Computed values

According to LAK on r2SCAN geometries, an O atom (bonded to 2 In and 1 Ga; 3.40 Å from the defect) at interstitial H (charge +1; as a hydroxyl; nearest metals Ga at 2.4 Å, Zn at 2.5 Å, In at 2.7 Å, Ga at 2.8 Å and In at 3.1 Å) in amorphous form of InGaZnO4 (remark: such values missed their lab check; a learned potential made the glass) has a quadrupole coupling C_Q of ¹⁷O of 4.85 MHz.
According to HSE06 on r2SCAN geometries, an O atom (bonded to 1 Ga and 2 Zn; 2.82 Å from the defect) at an O vacancy holding one H (charge +1; as H on metal; the missing O was bonded to 2 In, 1 Ga and 1 Zn; nearest metals In at 2.1 Å, In at 2.3 Å, Ga at 2.3 Å, Zn at 3.0 Å and Zn at 3.4 Å) in amorphous In-Ga-Zn oxide (In:Ga:Zn = 2:1:3) (remark: such values missed their lab check; a learned potential made the glass) has a quadrupole coupling C_Q of ¹⁷O of 2.26 MHz.
According to HSE06 on r2SCAN geometries, an O atom (bonded to 3 In; to 4 In without the defect; 3.02 Å from the defect) at an O vacancy (charge +2; the missing O was bonded to 4 In; nearest metals In at 2.3 Å, In at 2.3 Å, In at 2.5 Å, In at 3.0 Å and In at 3.2 Å) in amorphous In-Ga oxide (In:Ga = 3:1) (remark: such values missed their lab check; a learned potential made the glass; includes a lasting rearrangement of the glass) has a quadrupole coupling C_Q of ¹⁷O of 5.70 MHz.
According to HSE06 on r2SCAN geometries, an O atom (bonded to 1 In and 3 Zn at 1.90 to 2.22 Å) in amorphous InZnO_x (In/Zn = 1/5) (defect-free, melt-quenched sample 1) (remark: such values missed their lab check; a learned potential made the glass; the sign means little, as η is near 1) has a quadrupole coupling C_Q of ¹⁷O of 3.01 MHz.
At the HSE06 on r2SCAN geometries level, an O atom (bonded to 2 In, 1 Ga and 1 Zn at 1.85 to 2.32 Å) in a-InGaZnO (In:Ga:Zn = 1:3:6) (defect-free, melt-quenched sample 1) (remark: such values missed their lab check; a learned potential made the glass) shows a quadrupole coupling C_Q of ¹⁷O of 2.38 MHz.
At the LAK on r2SCAN geometries level, an O atom (bonded to 2 In and 2 Zn at 1.94 to 2.23 Å) in a-InGaZnO (In:Ga:Zn = 2:1:2) (defect-free, melt-quenched sample 4) (remark: such values missed their lab check; a learned potential made the glass) shows a quadrupole coupling C_Q of ¹⁷O of 1.52 MHz.
At the LAK on r2SCAN geometries level, an O atom (bonded to 2 In and 2 Zn; 3.26 Å from the defect) at an O vacancy holding one H (charge -1; as H on metal; the missing O was bonded to 3 In and 1 Zn; nearest metals In at 1.8 Å, In at 2.0 Å, Zn at 2.1 Å, In at 3.2 Å and In at 3.4 Å) in amorphous InZnO_x (In/Zn = 2/1) (remark: such values missed their lab check; a learned potential made the glass; it may ionize in a larger cell; metals trap two of the electrons, and in HSE06 such forms are almost never as stable as charge +1; includes a lasting rearrangement of the glass) shows a quadrupole coupling C_Q of ¹⁷O of 1.84 MHz.
According to LAK on r2SCAN geometries, an O atom (bonded to 2 In and 1 Ga; 3.44 Å from the defect) at interstitial H (charge -1; as H on metal; nearest metals In at 1.8 Å, Ga at 2.3 Å, Ga at 2.9 Å, In at 3.0 Å and Ga at 3.2 Å) in amorphous InGaO_x (In/Ga = 1/1) (remark: such values missed their lab check; a learned potential made the glass; usually not the lowest form at this charge) has a quadrupole coupling C_Q of ¹⁷O of 6.16 MHz.